Simulation summary

## Cd2ZnMgO4 [Pmmm, #47]
GGA-PBEsol results
remark: doubtful: the cell and its end members may not have kept one structure
energy of mixing ΔE_mix (reference states: MgCd3O4 and MgZn3O4, both in space group Pmmm): 85.14 meV per atom

## PdTiHf5Sb [Pmm2, #25]
r²SCAN results
bulk modulus B: 125 GPa

## ZnCdMgSe3 [P3m1, #156], neutral vacant Zn site, 54-atom cell
DD-r²SCANH results
theoretical widest band gap in the vicinity of the Fermi level: 1.905 eV
maximum site-projected spin moment: 0.261 μB

## SnSeTe [Pnma]
GGA-PBEsol results
lattice parameter a: 15.92 Å
unit-cell parameter b: 4.030 Å
unit-cell edge length c: 5.845 Å
mass density: 5.761 g/cc
average nearest-neighbour interatomic distance: 2.802 Å
shortest nearest-neighbor distance: 2.753 Å

## Pt2Rh3Ir2 [C2/m, #12]
GGA-PBEsol results
formation enthalpy: 0.00 eV atom⁻¹

## TiNbNi2Zn2, (10-10) film, about 15 Å thick, with Co for the outermost Ni
GGA-PBEsol results
net magnetization: 0.02 μB per atom

## Ba3CaFe2O9 [P-3m1], neutral Ca-on-Ba antisite (site 1 of 2), 30-atom cell
PBEsol+U results
M_tot per cell: 0.001 μB
maximum site-projected spin moment: 3.099 μB

## Ag4SiCO6 [Pm, #6]
r²SCAN results
remark: doubtful: the cell and its end members may not have kept one structure
energy of mixing ΔE_mix (reference states: Ag2CO3 and Ag2SiO3, both in space group P21/m): 3.668 meV per atom

## Nb2Si (101) surface [I4/mcm, #140], 7.8 Å film
HSE12s results
theoretical Eg: 0.00 eV

## CoAuNa2O4 (010) surface [Amm2, #38], 3.6 Å film
GGA-PBEsol results
remark: not the ground state
surface energy: 0.21 J/m²

## CdVI4, neutral vacant Cd site in a sheet, 36-atom cell, from the pure elements
r²SCAN results
formation enthalpy: 1.95 eV

## Al6Pd4Nb3Hf3 [Amm2, #38]
PET-OMAD-S (machine-learned potential) results
atomic volume: 17.2 Å3/atom

## chalcopyrite GaCuSe2 [I-42d, #122]
HISS results
theoretical widest band gap in the vicinity of the Fermi level: 1.962 eV
theoretical electronic gap between occupied and empty levels: 1.962 eV
expt.: band gap 1.68 eV (chalcopyrite, 300 K)

## GeTe [P4/m, #83]
HISS results
theoretical Eg: 0.00 eV
expt.: GeTe (amorphous): optical gap 0.7 eV (298 K, Tauc extrapolation, optical absorption)

## Mg8SiSn3, slab cut parallel to the (111) plane, about 12 Å thick, with Cd for the outermost Mg
GGA-PBEsol results
average nearest-neighbour interatomic distance: 2.759 Å
separation of the outermost nuclei along the surface normal: 8.851 Å
substituent–host nearest-neighbor distance in the film: 2.638 Å

## ZnNiPtHf [I-4m2, #119]
PET-OMat-S (machine-learned potential) results
polycrystalline shear modulus in the Voigt-Reuss-Hill approximation: 38.38 GPa
aggregate Young's modulus Y (VRH): 107.0 GPa
elastic tensor component C11: 174.5 GPa
elastic tensor component C12: 159.9 GPa
elastic tensor component C13: 157.1 GPa
elastic tensor component C33: 235.9 GPa